DFT results

According to DFT-r2SCAN, the Re_Ti defect in rutile titania in P42/mnm (net spin 1 μB at charge +2 and 2 μB at charge +1, in a metastable form at charge +1) (remark: depends on the cell's size; from an extrapolated curve; such values missed their lab check) has a relaxation energy (charge +1, from the geometry of charge +2) of 0.64 eV and a Huang Rhys factor (charge +1, from the geometry of charge +2) of 12.